crystal & space group & method & result \\
\hline
ScWMn & Imma & r2SCAN meta-GGA & shortest W–W distance 2.57 angstrom; distance between the nearest tungsten and manganese atoms 2.62 angstrom; distance between the nearest scandium and manganese atoms 3.04 angstrom \\
C$_{15}$H$_{15}$N$_{3}$O$_{5}$ & P$\bar{1}$ & r2SCAN+rVV10 & distance between the nearest hydrogen and nitrogen atoms 1.02 angstrom; distance between the nearest hydrogen and oxygen atoms 1.03 angstrom; distance between the nearest carbon and hydrogen atoms 1.08 angstrom; distance between the nearest carbon and oxygen atoms 1.23 angstrom; distance between the nearest carbon and nitrogen atoms 1.33 angstrom; shortest C–C distance 1.38 angstrom \\
Y2CS & P63/mmc & r2SCAN meta-GGA & distance between the nearest yttrium and carbon atoms 2.53 angstrom; distance between the nearest yttrium and sulfur atoms 2.85 angstrom \\
La3Rh2Ga3 & P-62m & r2SCAN meta-GGA & distance between the nearest rhodium and gallium atoms 2.54 angstrom; distance between the nearest lanthanum and rhodium atoms 3.16 angstrom \\